{"compound": "SrMg2In9", "space_group": "P4/mmm", "method": "DFT-LDA", "N(E) within ~0.4 eV of E_F [states/eV per atom]": 0.468}
{"compound": "HfNbCS", "space_group": "P-6m2", "system": "substitutional Ta impurity at the Nb site, sublattice concentration 1/8", "method": "r²SCAN", "lattice parameter a [angstrom]": 3.351, "c-axis lattice parameter [angstrom]": 11.72, "mean dopant-site bond length (CN = 3) [angstrom]": 2.221, "lattice volume change on a per-atom basis [%]": -0.114}
{"compound": "(100) VNi2Ga surface", "space_group": "I4/mmm", "system": "5.9 Å slab", "method": "DFT-LDA", "work function Φ [eV]": 4.79}
{"compound": "(001) Ni2AuGa surface", "space_group": "Pmma", "system": "12.3 Å slab", "method": "GGA-PBEsol", "surface energy per unit area [J m⁻²]": 1.77}
{"compound": "Sn5Ge7", "space_group": "P2", "method": "GGA-PBEsol", "N(E) within ~0.4 eV of E_F [states/eV per atom]": 0.097}
{"compound": "(11-20) IrCo surface", "space_group": "P-6m2", "system": "6.6 Å slab", "method": "DFT-LDA", "remark": "doubtful: it includes the strain energy of another functional's geometry", "surface energy per unit area [J m⁻²]": 3.28}
{"compound": "MgScSe2", "space_group": "P-3m1", "system": "Cl substituting for Se (next to 3 Mg and 3 Sc), 1 in 18", "method": "DFT-LDA", "N(E) within ~0.4 eV of E_F [states/eV per atom]": 0.428}
{"compound": "GeSb2SeTe3", "space_group": "Pm", "system": "two-dimensional (2D) nanosheet, number of layers: 1", "method": "HSE06@PBE", "computed electronic band gap [eV]": 0.68}
{"compound": "(010) NbCoB2 surface", "space_group": "Pnma", "system": "4.7 Å slab", "method": "HSE", "remark": "doubtful: it includes the strain energy of another functional's geometry", "surface energy per unit area [J m⁻²]": 3.52}
{"compound": "RaHN", "space_group": "I4mm", "system": "substitutional C impurity at the N site, sublattice concentration 1/8", "method": "HSE", "substitutional energy [eV]": 3.56}
{"compound": "Ce2CuPtIn", "space_group": "Pmc21", "method": "HSE", "remark": "doubtful: it includes the strain energy of another functional's geometry", "ΔE_f [eV per atom]": -0.72}
{"compound": "(0001) Fr2ThI6 surface", "space_group": "P-3m1", "system": "13.7 Å slab", "method": "GGA-PBEsol", "ionization potential (IP) [eV]": 5.85}
{"compound": "K2AuCoO4", "space_group": "Amm2", "method": "SevenNet-0+D3(BJ) (machine-learned potential)", "shear modulus (VRH average) [GPa]": 14.91, "E_VRH [GPa]": 39.70, "Poisson's ratio (Voigt–Reuss–Hill average)": 0.332, "longitudinal acoustic velocity (polycrystalline average) [km/s]": 3.664, "polycrystalline shear wave velocity [km/s]": 1.840, "Debye temperature from elastic wave velocities [K]": 231.2}
{"compound": "L12 TiRh3", "method": "LDA (VWN)", "N(E) within ~0.4 eV of E_F [states/eV per atom]": 0.913}
{"compound": "MgAgCl3", "space_group": "P21/m", "system": "(010) surface, 13.0 Å film", "method": "HSE", "computed min. direct gap [eV]": 4.378}
{"compound": "(110) V4MoIr5 surface", "space_group": "P4/mmm", "system": "5.8 Å slab", "method": "HSE", "N(E) within ~0.2 eV of E_F [states/eV per atom]": 0.794}
{"compound": "(100) BaRhPtIn2 surface", "space_group": "P4/nmm", "system": "9.3 Å slab", "method": "r2SCAN+SOC", "N(E) within ~0.2 eV of E_F [states/eV per atom]": 0.412}
{"compound": "NbSn", "space_group": "Cmcm", "system": "(010) surface, 10.2 Å film", "method": "PET-OMat-S (machine-learned potential)", "surface energy per unit area [J m⁻²]": 0.88}
{"compound": "beta-dimagnesium silicate", "system": "substitutional Ni impurity at the Si site, sublattice concentration 1/4", "method": "r²SCAN", "net spin magnetization integrated over the cell [Bohr magnetons]": 4, "maximum spin magnetic moment on a single atom [Bohr magnetons]": 2.044}
{"compound": "ordered Cd0.5Zn0.5Te", "space_group": "P3m1", "method": "GGA-PBEsol", "lattice parameter a [angstrom]": 4.421, "c-axis lattice parameter [angstrom]": 7.325, "density [g/cc]": 5.798, "avg. NN distance r_NN [angstrom]": 2.679, "average nearest-neighbor distance around Cd (CN = 4) [angstrom]": 2.780}
{"compound": "La2Y3", "space_group": "R-3m", "method": "HSE", "N(E) within ~0.2 eV of E_F [states/eV per atom]": 1.007}
{"compound": "V4Pd4AgAu3", "space_group": "C2", "method": "PET-OMat-S (machine-learned potential)", "ΔE_f [eV per atom]": -0.12}
{"compound": "Ni4ZnAl", "space_group": "C2/m", "method": "HSE", "remark": "doubtful: it includes the strain energy of another functional's geometry", "ΔE_f [eV per atom]": -0.24}
{"compound": "Hf3NbTi2C6", "space_group": "C2/m", "system": "neutral vacancy on the Ti sublattice, 24-atom supercell, referenced to the pure elements", "method": "HSE", "remark": "doubtful: it includes the strain energy of another functional's geometry", "formation energy E_f [eV]": 9.95}
{"compound": "InGa5Al2N8", "space_group": "P-42m", "system": "neutral Al vacancy (site 2 of 2), 32-atom cell, from the pure elements", "method": "r²SCAN", "formation energy E_f [eV]": 9.21}
{"compound": "Cs5KBi2", "space_group": "P-6m2", "system": "Ba substituting for K, 1 in 4", "method": "r2SCAN+SOC", "remark": "doubtful: it includes the strain energy of another functional's geometry", "substitutional energy [eV]": -0.14}
{"compound": "PtCoCu2", "space_group": "I-4m2", "method": "EAM (force field)", "Debye temperature from elastic wave velocities [K]": 295.9}
{"compound": "SrPt2ZnGe", "space_group": "I-4m2", "system": "(100) surface, 6.5 Å film", "method": "r²SCAN", "avg. NN distance r_NN [angstrom]": 2.632, "vertical distance between the film's topmost and bottommost nuclei [angstrom]": 4.458, "minimum interatomic distance [angstrom]": 2.404}
{"compound": "(110) RhNi4Al5 surface", "space_group": "P4/mmm", "system": "6.1 Å slab", "method": "HSE", "remark": "doubtful: it includes the strain energy of another functional's geometry", "surface energy per unit area [J m⁻²]": 1.81}
{"compound": "HfSn2S2Se4", "space_group": "C2/m", "method": "PET-OMat-S+D3(BJ) (machine-learned potential)", "frequency of the lowest Γ-point optical mode (negative values denote imaginary frequencies) [1/cm]": 37.08}
{"compound": "AgHgF6", "space_group": "P-1", "method": "DFT-LDA", "N(E) within ~0.4 eV of E_F [states/eV per atom]": 0.279}
{"compound": "RuNi2Ga3", "space_group": "P4/mmm", "method": "MACE-MPA-0 (machine-learned potential)", "elastic tensor component C44 [GPa]": 70.64, "Poisson's ratio (Voigt–Reuss–Hill average)": 0.343, "longitudinal acoustic velocity (polycrystalline average) [km/s]": 5.152, "polycrystalline shear wave velocity [km/s]": 2.520, "Debye temperature from elastic wave velocities [K]": 358.8}